{"compound": "triclinic Ag2InGaTeSe3", "space_group": "P1", "method": "hybrid DFT (HSE06)", "Γ-point frequency of the computational cell's topmost phonon branch [1/cm]": 233.2, "energy of mixing ΔE_mix (reference states: Ag2In2TeSe3 and Ag2Ga2TeSe3, both in space group C2) [meV per atom]": 0.751}
{"compound": "triclinic BaAgO4", "space_group": "P-1", "method": "DFT (r2SCAN)", "Γ-point frequency of the computational cell's topmost phonon branch [1/cm]": 1213}
{"compound": "monoclinic PbB2Se2S2", "space_group": "C2", "method": "DFT (r2SCAN)", "Γ-point frequency of the computational cell's topmost phonon branch [1/cm]": 751.1, "energy of mixing ΔE_mix (reference states: PbB2Se4 and PbB2S4, both in space group I422) [meV per atom]": 5.484}
{"compound": "tetragonal Li2CdSnSe4", "space_group": "I-42m", "method": "DFT (r2SCAN)", "Γ-point frequency of the computational cell's topmost phonon branch [1/cm]": 347.9}
{"compound": "monoclinic Pb2Sn4TeSe5", "space_group": "C2", "method": "DFT (PBEsol)", "remark": "doubtful: it relaxed to a cell whose proportions differ from the given one's by over 8%", "Γ-point frequency of the computational cell's topmost phonon branch [1/cm]": 139.4, "energy of mixing ΔE_mix (reference states: PbSn2Te3 and PbSn2Se3, both in space group Immm) [meV per atom]": 6.984}
{"compound": "Rb2ZrClI5", "space_group": "I4mm", "method": "DFT (r2SCAN)", "Γ-point frequency of the computational cell's topmost phonon branch [1/cm]": 310.1}
{"compound": "tetragonal HgPbSe2", "space_group": "P-4m2", "method": "DFT (LDA)", "Γ-point frequency of the computational cell's topmost phonon branch [1/cm]": 167.4, "energy of mixing ΔE_mix (reference states: HgSe and PbSe, both in space group F-43m) [meV per atom]": 38.78}
{"compound": "wurtzite HgTe", "space_group": "P63mc", "method": "Stillinger-Weber (force field)", "Γ-point frequency of the computational cell's topmost phonon branch [1/cm]": 170.8}
{"compound": "stannite Cu2HgSnSe4", "space_group": "I-42m", "method": "DFT (r2SCAN)", "Γ-point frequency of the computational cell's topmost phonon branch [1/cm]": 228.8}
{"compound": "monoclinic Ba2AgAuO4", "space_group": "C2/m", "method": "DFT (r2SCAN)", "Γ-point frequency of the computational cell's topmost phonon branch [1/cm]": 549.7}
{"compound": "monoclinic CdHg3Se2STe", "space_group": "Cm", "method": "DFT (r2SCAN)", "Γ-point frequency of the computational cell's topmost phonon branch [1/cm]": 243.7, "energy of mixing ΔE_mix (reference states: CdHg3Se3Te and CdHg3S3Te, both in space group R3m) [meV per atom]": 1.969}
{"compound": "rhombohedral Hg2IrCu3", "space_group": "R-3m", "method": "PET-MAD-S 1.6 (machine-learned potential)", "Γ-point frequency of the computational cell's topmost phonon branch [1/cm]": 301.1}
{"compound": "tetragonal Na3H2F", "space_group": "I4/mmm", "method": "DFT (PBEsol)", "Γ-point frequency of the computational cell's topmost phonon branch [1/cm]": 875.9}
{"compound": "monoclinic VCl2", "space_group": "C2/m", "system": "+4.5% shear, axes [010] and [001]", "method": "HSE06+D3(BJ)", "Γ-point frequency of the computational cell's topmost phonon branch [1/cm]": 324.4, "maximum local spin moment [μ_B]": 2.596, "strain energy E_s [meV per atom]": 1.275, "shearing stress (τ) [GPa]": 0.437}
{"compound": "triclinic Sn3Pb5O12", "space_group": "P1", "method": "DFT (r2SCAN)", "Γ-point frequency of the computational cell's topmost phonon branch [1/cm]": 624.6, "energy of mixing ΔE_mix (reference states: Pb2O3 and Sn2O3, both in space group P21/c) [meV per atom]": -74.20}
{"compound": "FrRb2H3", "space_group": "P-3m1", "method": "DFT (PBEsol)", "Γ-point frequency of the computational cell's topmost phonon branch [1/cm]": 719.2}
{"compound": "triclinic Ba2CuAgO8", "space_group": "P1", "method": "hybrid DFT (HSE06)", "Γ-point frequency of the computational cell's topmost phonon branch [1/cm]": 1280, "energy of mixing ΔE_mix (reference states: BaCuO4 and BaAgO4, both in space group P-1) [meV per atom]": 4.334}
{"compound": "orthorhombic Sr2PbO4", "space_group": "Cmce", "system": "cell parameters taken from Sr2SnO4", "method": "DFT (PBEsol)", "Γ-point frequency of the computational cell's topmost phonon branch [1/cm]": 730.3}
{"compound": "SnSiGe2", "space_group": "Pmn21", "method": "GFN1-xTB (tight binding)", "Γ-point frequency of the computational cell's topmost phonon branch [1/cm]": 344.8, "energy of mixing ΔE_mix (reference states: SnGe3 and SnSi3, both in space group Pmn21) [meV per atom]": -62.72}
{"compound": "monoclinic Mn3ZnS2Te2", "space_group": "Pm", "system": "+1.2% shear, axes [001] and [010]", "method": "DFT (PBEsol)", "Γ-point frequency of the computational cell's topmost phonon branch [1/cm]": 337.2, "maximum local spin moment [μ_B]": 4.010, "strain energy E_s [meV per atom]": 0.068, "shearing stress (τ) [GPa]": 0.080}
{"compound": "tetragonal CsKLi2Te2", "space_group": "P4mm", "method": "DFT (PBEsol)", "Γ-point frequency of the computational cell's topmost phonon branch [1/cm]": 333.2}
{"compound": "monoclinic Ca3Mg3N4", "space_group": "C2", "method": "r2SCAN+D4", "Γ-point frequency of the computational cell's topmost phonon branch [1/cm]": 522.1}
{"compound": "monoclinic Ag2Ga2SSe3", "space_group": "C2", "method": "HISS", "Γ-point frequency of the computational cell's topmost phonon branch [1/cm]": 357.7}
{"compound": "SrGa2", "space_group": "P63/mmc", "method": "PET-OMAD-S (machine-learned potential)", "Γ-point frequency of the computational cell's topmost phonon branch [1/cm]": 186.1}
{"compound": "cubic BaAsO3", "space_group": "Fm-3m", "method": "DFT (LDA)", "Γ-point frequency of the computational cell's topmost phonon branch [1/cm]": 575.4}
{"compound": "Cs2MgPbS4", "space_group": "I-42m", "method": "DFT (r2SCAN)", "Γ-point frequency of the computational cell's topmost phonon branch [1/cm]": 328.3}
{"compound": "tetragonal Li2MnSnSe4", "space_group": "I-4", "system": "+3% biaxial strain in (001), no Poisson relaxation", "method": "DFT (PBEsol)", "Γ-point frequency of the computational cell's topmost phonon branch [1/cm]": 310.1, "maximum local spin moment [μ_B]": 4.183, "strain energy E_s [meV per atom]": 8.784, "average in-plane stress (σ_xx + σ_yy)/2 (tensile > 0) [GPa]": 1.776}
{"compound": "cubic MgIn2ZnF6", "space_group": "Fm-3m", "method": "HISS+SOC", "Γ-point frequency of the computational cell's topmost phonon branch [1/cm]": 463.2, "ν_VRH": 0.315, "isotropic aggregate V_P [km/s]": 4.870, "S-wave velocity of the polycrystalline material [km/s]": 2.533, "Θ_D (elastic) [K]": 351.3}
{"compound": "ScCu2Si2", "space_group": "Fmmm", "method": "PET-OMat-S (machine-learned potential)", "Γ-point frequency of the computational cell's topmost phonon branch [1/cm]": 502.1}
{"compound": "orthorhombic MnO", "space_group": "Cmc2_1", "system": "(001) biaxial strain, ε = -3%", "method": "DFT (PBEsol)", "remark": "doubtful: it relaxed to a cell whose proportions differ from the given one's by over 8%", "Γ-point frequency of the computational cell's topmost phonon branch [1/cm]": 527.9, "maximum local spin moment [μ_B]": 3.632, "strain energy E_s [meV per atom]": 6.110, "average in-plane stress (σ_xx + σ_yy)/2 (tensile > 0) [GPa]": -2.681, "experiment": "unstrained MnO (Fm-3m): ordered moment = 5 μB (for Mn, neutron diffraction)"}
{"compound": "cubic MnZn3Se4", "space_group": "P-43m", "method": "DFT (PBEsol)", "Γ-point frequency of the computational cell's topmost phonon branch [1/cm]": 248.3, "maximum local spin moment [μ_B]": 4.021, "ν_VRH": 0.225, "isotropic aggregate V_P [km/s]": 3.481, "S-wave velocity of the polycrystalline material [km/s]": 2.074, "Θ_D (elastic) [K]": 242.0}
{"compound": "Ba4HfSnO8", "space_group": "Cmmm", "method": "DFT (PBEsol)", "Γ-point frequency of the computational cell's topmost phonon branch [1/cm]": 756.7, "energy of mixing ΔE_mix (reference states: Ba2SnO4 and Ba2HfO4, both in space group I4/mmm) [meV per atom]": -6.005, "harmonic mean of the directional hole effective masses [m0]": 1.912, "VRH shear modulus G [GPa]": 58.80, "aggregate Young's modulus Y (VRH) [GPa]": 150.9, "ν_VRH": 0.283}